Simulation summary

Within DFT-PBEsol, silver incorporated on the iridium sublattice in Rh<sub>2</sub>Ir (P-3m1, #164) (-1.6% biaxial strain in the (0001) plane (cubic {111}), 25% Ag substitution) is found to have a density of states within about 0.4 eV of the Fermi level of 1.314 states/eV per atom.
A neutral Pd vacancy in IrPd2NiGe2 (P-4m2) (24-atom cell) was studied in DFT-PBE, where its density of states within about 0.4 eV of the Fermi level equals 0.434 states/eV per atom.
Within DFT (LDA), neutral hydrogen in an interstitial position in NiFeLi<sub>6</sub>N<sub>4</sub> (I222, #23) (supercell size: 24 atoms) is found to have a density of states within about 0.4 eV of the Fermi level of 0.339 states/eV per atom, a spin polarisation near the Fermi level of 13.94 %, a net spin moment of the cell of 3.041 μB and a largest spin moment on one atom of 1.885 μB.
Neutral titanium on the niobium site in NbTiO<sub>4</sub> (P-42<sub>1</sub>m, #113) (supercell size: 24 atoms) was studied in RPBE (remark: doubtful), where its density of states within about 0.4 eV of the Fermi level equals 0.426 states/eV per atom and its spin polarisation near the Fermi level equals 46.79 %.
A neutral Fe-on-Ni antisite in L12 FeNi3 (Pm-3m) (32-atom cell) was studied in DFT-PBEsol, where its density of states within about 0.4 eV of the Fermi level equals 0.861 states/eV per atom, its spin polarisation near the Fermi level equals -55.35 %, its net spin moment of the cell equals 39.21 μB and its largest spin moment on one atom equals 2.821 μB.
Sn<sub>2</sub>ReMoS<sub>8</sub> (Pmm2, #25) was studied in DFT (LDA), where its density of states within about 0.4 eV of the Fermi level equals 0.340 states/eV per atom.
Lanthanum incorporated on the platinum sublattice in PtHfSe<sub>4</sub> (P-3m1, #164) (1/4 substitution) was studied in PBE+D3(BJ) (remark: doubtful), where its density of states within about 0.4 eV of the Fermi level equals 0.260 states/eV per atom.
D022 NbAl3 (I4/mmm) was studied in DFT (LDA), where its density of states within about 0.4 eV of the Fermi level equals 0.150 states/eV per atom.
Sn<sub>2</sub>Au<sub>4</sub>K (I4/mcm, #140) was studied in DFT-PBE, where its density of states within about 0.4 eV of the Fermi level equals 0.337 states/eV per atom.
Antimony incorporated on the germanium sublattice (next to 1 C) in Ge<sub>2</sub>SiC (P3m1, #156) (1/18 substitution) was studied in DFT-PBE, where its density of states within about 0.4 eV of the Fermi level equals 0.185 states/eV per atom.
W<sub>2</sub>NbTaC<sub>4</sub> (P3m1, #156) was studied in DFT-PBE, where its density of states within about 0.4 eV of the Fermi level equals 0.345 states/eV per atom.
Scandium incorporated on the tantalum sublattice (next to 6 Si, 2 Ta and 4 W) in TiWTa<sub>2</sub>Si<sub>4</sub> (Pmm2, #25) (1/8 substitution) was studied in DFT (r2SCAN), where its density of states within about 0.4 eV of the Fermi level equals 0.427 states/eV per atom.